Computed values

- TlScSSe (R3m): SevenNet-l3i5 (machine-learned potential) elastic tensor component C44 20.87 GPa, Poisson's ratio from the Hill-averaged bulk and shear moduli 0.278, longitudinal wave velocity of the polycrystalline aggregate 3.500 km s⁻¹, polycrystalline shear wave velocity 1.942 km s⁻¹, θD from the mean sound velocity 219.9 K
- Al6P5As (P3m1): PET-OMat-S (machine-learned potential) elastic tensor component C44 38.22 GPa, Poisson's ratio from the Hill-averaged bulk and shear moduli 0.259, HV (empirical estimate) 6.817 GPa, longitudinal wave velocity of the polycrystalline aggregate 7.390 km s⁻¹, polycrystalline shear wave velocity 4.212 km s⁻¹, θD from the mean sound velocity 502.8 K
- Pb2HfSnO6 (R3m): SevenNet-l3i5 (machine-learned potential) elastic tensor component C44 57.90 GPa
- In₂GaAs₃ (P3m1): PBEsol elastic tensor component C44 26.14 GPa, Poisson's ratio from the Hill-averaged bulk and shear moduli 0.285, HV (empirical estimate) 4.441 GPa, longitudinal wave velocity of the polycrystalline aggregate 4.217 km s⁻¹, polycrystalline shear wave velocity 2.312 km s⁻¹, θD from the mean sound velocity 257.9 K
- Zr2AgNi (P4/mmm): PET-OMat-S (machine-learned potential) elastic tensor component C44 39.69 GPa, Poisson's ratio from the Hill-averaged bulk and shear moduli 0.406, longitudinal wave velocity of the polycrystalline aggregate 4.188 km s⁻¹, polycrystalline shear wave velocity 1.668 km s⁻¹, θD from the mean sound velocity 213.9 K
- Fe₄Ni (I4/mmm): MEAM (force field) elastic tensor component C44 110.8 GPa, Poisson's ratio from the Hill-averaged bulk and shear moduli 0.327
- ordered Ga₀.₈₇₅Al₀.₁₂₅Sb (P4̄m2): PET-OMat-S (machine-learned potential) elastic tensor component C44 37.44 GPa
- TaWIr2 (P4/mmm): MACE-MPA-0 (machine-learned potential) elastic tensor component C44 142.0 GPa, Poisson's ratio from the Hill-averaged bulk and shear moduli 0.297, longitudinal wave velocity of the polycrystalline aggregate 5.072 km s⁻¹, polycrystalline shear wave velocity 2.726 km s⁻¹, θD from the mean sound velocity 363.2 K